Calculations on NbHf$_{2}$C$_{3}$ (Immm) (spin-orbit: if heavy) with the bands' velocities (r²SCAN, with PBEsol's spin-orbit correction) yield a plasma energy ħω_p calculated with r2SCAN, including any SOC shift of 5.35 eV.

With r²SCAN, we obtain for SnCdAsP (I2$_{1}$2$_{1}$2$_{1}$) a density ρ of 5.20 g/cc, a formation energy with respect to competing phases of 4 meV atom⁻¹ and an E$_{coh}$ per atom of 2.83 eV per atom.

With HSE06, we obtain for AlZnSbTe (R3m) a largest eigenvalue of the HSE06 κ$_{l}$ tensor at 300 K of 16.05 W/(m K).

With r²SCAN, we obtain for the (11-21) surface of MnFeAs (P-62m) a surface energy per unit area of 0.9 J/m2.

Calculations on InAuCa$_{2}$ (Fm$\bar{3}$m) with r²SCAN yield a bulk modulus B of 46 GPa.

Calculations on MgMn2Rh2O8 (Imm2) with r²SCAN+U yield an average volume per atom of 11 A^3/atom.

Calculations on Mg2VO3 (I4/mmm) with r²SCAN+U yield a shear modulus of 125 GPa and a Young modulus of 303 GPa.

Calculations on Ba5Al6O14 (Cmc21) (temperature: 300) with Boltzmann equation in PBEsol yield an isotropic average of κ$_{ph}$ at T = 300 K from the Peierls-Boltzmann equation at the PBEsol level of 2.51 W/(m K), a smallest principal value of the PBEsol BTE lattice thermal conductivity tensor at 300 K of 2.12 W/(m K), a PBEsol-BTE phonon thermal conductivity anisotropy factor (maximum/minimum) at T = 300 K of 1.36, an average fractional linewidth Γ/ω at T = 300 K from the phonon BTE with PBEsol force constants of 1.95 % and a relative contribution of phonon coherences to the lattice thermal conductivity at 300 K (BTE, PBEsol) of 21.16 %.